Computed values

Formula; Theory; Result
substitutional Ag impurity at a lattice site 5.4 Å beneath the (100) surface of Cu; rev-vdW-DF2; "vertical offset of Ag above the highest atoms of the clean substrate -5.31 Å; shift of Ag from its lattice site 0.05 Å; d_min(Ag–Cu) 2.59 Å; Bader effective charge of Ag -0.19 e; maximum host-atom displacement Δr_max 0.11 Å"
single Ag-for-Al substitution 4.1 Å under the mixed Al–Co termination of CoAl(110); rev-vdW-DF2; "vertical offset of Ag above the highest atoms of the clean substrate -4.10 Å; shift of Ag from its lattice site 0.03 Å; d_min(Ag–Co) 2.53 Å; d_min(Ag–Al) 2.81 Å; Bader effective charge of Ag -0.49 e; maximum host-atom displacement Δr_max 0.12 Å"